Task: estimate the RPBE result for fluorine in an interstitial position (F_i) in Ir (iridium) (No. 225) (remark: not checked against measurements; may not be converged with the cell's size).
Answer: ΔEf relative to the most stable F site 2.50 eV

Q: What does PBEsol give for aluminum-site cadmium (Cd_Al) in B2 nickel monoaluminide (No. 221) (remark: not checked against measurements)?
A: The triply degenerate eigenvalue of the elastic dipole tensor (> 0 for dilatation of the crystal) is 6.3 eV.